First-principles data

## non-crystalline In–Ga–Zn oxide with [In]:[Ga]:[Zn] = 1:1:2, In atom (neighbours O at 2.05, 2.12, 2.19, 2.22, 2.26 and 2.35 Å; nearest metal Zn at 3.02 Å; 4.73 Å from the defect) at an O vacancy (charge +1; the missing O was bonded to 2 In and 2 Zn; nearest metals Zn at 1.9 Å, In at 2.0 Å, In at 2.5 Å, Zn at 3.0 Å and Ga at 3.4 Å)
LAK on r2SCAN geometries results
remark: not checked against measurements; a learned potential made the glass; the isotropic part lacks core polarization; this form is never the stable one in HSE06
¹¹⁵In isotropic hyperfine coupling constant: 78.7 MHz
¹¹⁵In hyperfine interaction along the principal axis of weakest coupling: 76.0 MHz
¹¹⁵In A-tensor principal value (middle by absolute value): 76.6 MHz
¹¹⁵In HFCC (largest-magnitude principal component): 83.4 MHz

## the gas-phase dissociative ionization e⁻ + OsCl4 → OsCl3 + Cl⁺ + 2 e⁻
CCSD(T)//ωB97X-D3(BJ) results
remark: not checked against measurements; a ground state's spin is unsure
0 K thermochemical limit for the reaction: 15.62 eV